At the RPBE level, the (10-13) surface of Mn2Fe3Al4 [P-3m1] shows a RPBE adsorption energy of H of -0.334 eV. At the RPBE against the same mixture relaxed again level, triclinic Mg13 Pt2 [P-1] (compare: mixture) shows a RPBE energy relative to the mixture of competing phases of 35 meV per atom.